Calculated properties

compound	space group	case	method	remark	result
Cr8Co	I4/mmm	-	PBEsol	-	density of states within about 0.2 eV of the Fermi level 1.003 states/eV per atom; spin polarisation near the Fermi level 13.50 %; largest spin moment on one atom 1.257 μB
Cu₂GeLuP	I4mm, #107	-	PBEsol+U+SOC	-	density of states within about 0.2 eV of the Fermi level 0.443 states/eV per atom
CGeLaZn₂	Cmcm, #63	+0.8% (001) biaxial strain	WC	-	density of states within about 0.2 eV of the Fermi level 0.417 states/eV per atom
Pt4Ag3Sn	I4/mmm	-2.4% biaxial strain in the (110) plane	SG4	doubtful: the k-mesh, or the interpolation on it, may be too coarse	density of states within about 0.2 eV of the Fermi level 0.342 states/eV per atom
GaTi₂Zn	P4/mmm, #123	-	LDA	-	density of states within about 0.2 eV of the Fermi level 0.936 states/eV per atom; mean Fermi velocity 2.511 10⁵ m/s
AgIn₂NiPd₂	P3m1, #156	under biaxial strain of +2% in the (112̄0) plane, other dimensions fixed	TM	-	density of states within about 0.2 eV of the Fermi level 0.469 states/eV per atom
AuCa₆Pt₂	P3̄1m, #162	-	r2SCAN	-	density of states within about 0.2 eV of the Fermi level 0.534 states/eV per atom
HfN₂V₂	Immm, #71	-	PBEsol	-	density of states within about 0.2 eV of the Fermi level 0.593 states/eV per atom; shear modulus (Hill average) 132.6 GPa; Young's modulus (Hill average) 336.8 GPa; Poisson's ratio (Hill average) 0.270; longitudinal speed of sound in a polycrystal 6.820 km/s; transverse speed of sound in a polycrystal 3.829 km/s
MoSi₂Ti₃	Fmm2, #42	-	LDA	-	density of states within about 0.2 eV of the Fermi level 0.783 states/eV per atom
6R-S₂Ta	-	-4.5% (0001) biaxial strain	vdW-DF-cx	-	density of states within about 0.2 eV of the Fermi level 0.540 states/eV per atom
CSi₇	Pm, #6	at 10 GPa	PBEsol	-	density of states within about 0.2 eV of the Fermi level 0.135 states/eV per atom
BiCaIn₂	P4/mmm, #123	-	HSE06	-	density of states within about 0.2 eV of the Fermi level 0.394 states/eV per atom; elastic constant C11 47.97 GPa; elastic constant C12 37.21 GPa; elastic constant C13 31.20 GPa; elastic constant C33 42.19 GPa; elastic constant C44 13.54 GPa
Ag₃Cu₂Ir₂	C2/m, #12	-	LDA	-	density of states within about 0.2 eV of the Fermi level 0.960 states/eV per atom
BPd₂	P6₃/mmc, #194	-	r2SCAN+SOC	-	density of states within about 0.2 eV of the Fermi level 0.488 states/eV per atom
Ba₂CuIrZn₄	Amm2, #38	-	r2SCAN	-	density of states within about 0.2 eV of the Fermi level 0.504 states/eV per atom
GaMn₂Re	Fm3̄m, #225	-	vdW-DF-cx	doubtful: the average over energy may be far from the value at the Fermi level itself, and can even change the other way	density of states within about 0.2 eV of the Fermi level 0.678 states/eV per atom
Al₂AsGaP₂	I4mm, #107	+0.5% (110) biaxial strain	HSE03	-	density of states within about 0.2 eV of the Fermi level 0.347 states/eV per atom
Ti2AlC MAX phase	P63/mmc	-3% uniaxial strain along [1-100], other dimensions held	r2SCAN	-	density of states within about 0.2 eV of the Fermi level 0.338 states/eV per atom; energy relative to the unstrained cell 13.36 meV/atom; uniaxial stress, positive in tension -10.56 GPa
As₄Ca₂Ir₃	P4mm, #99	uniaxially strained by -0.75% along [001]	PBEsol	doubtful	density of states within about 0.2 eV of the Fermi level 0.406 states/eV per atom
Au7Ag2	P-31m	-	HSE06	-	density of states within about 0.2 eV of the Fermi level 0.213 states/eV per atom
Al₂C₂Mo₅N	R3̄m, #166	-	TASK	-	density of states within about 0.2 eV of the Fermi level 0.750 states/eV per atom
Sr2MgPd4Sb3	P-4m2	-	MVS	-	density of states within about 0.2 eV of the Fermi level 0.390 states/eV per atom
AlB₂	P6/mmm, #191	+2% strain along the [11̄00] axis, no transverse cell relaxation	HSE06	-	density of states within about 0.2 eV of the Fermi level 0.106 states/eV per atom; energy relative to the unstrained cell 6.241 meV/atom; uniaxial stress, positive in tension 11.96 GPa
Sr2Cu2TiSe5	C2/m	-	r2SCAN	-	density of states within about 0.2 eV of the Fermi level 0.197 states/eV per atom
Pd₃Pt₂Si₄	P3m1, #156	same cell size and shape as Pt₂Ni₃Si₄	r2SCAN+rVV10	-	density of states within about 0.2 eV of the Fermi level 0.357 states/eV per atom
Ni3Au3Sn2	Pm	+0.8% biaxial strain in the (001) plane	rSCAN	-	density of states within about 0.2 eV of the Fermi level 0.500 states/eV per atom
Mn₅Ni	Amm2, #38	-	r2SCAN	-	density of states within about 0.2 eV of the Fermi level 1.264 states/eV per atom
Ga₃Ti	Pm3̄m, #221	-	HSE03	-	density of states within about 0.2 eV of the Fermi level 0.514 states/eV per atom; mean Fermi velocity 5.908 10⁵ m/s
Al₄Fe₃Mn	P4/mmm, #123	-	optPBE-vdW	-	density of states within about 0.2 eV of the Fermi level 0.995 states/eV per atom; spin polarisation near the Fermi level -64.67 %; largest spin moment on one atom 2.224 μB
HgIn₇	Fm3̄m, #225	-	PBEsol	-	density of states within about 0.2 eV of the Fermi level 0.382 states/eV per atom
Nb₃Te₂	I4/mmm, #139	-	r2SCAN+D3(BJ)	-	density of states within about 0.2 eV of the Fermi level 0.458 states/eV per atom
Cd₂ScZn	Fm3̄m, #225	same cell size and shape as ScAu₂Zn	r2SCAN	-	density of states within about 0.2 eV of the Fermi level 0.306 states/eV per atom; mean Fermi velocity 7.937 10⁵ m/s; shear modulus (Hill average) 37.54 GPa; Young's modulus (Hill average) 101.6 GPa; elastic constant C11 136.2 GPa; elastic constant C12 105.2 GPa